ordered W0.5Mo0.5Se2 (space group Pmma); r2SCAN+rVV10; orientationally averaged effective hole mass (harmonic average): 0.914 m_0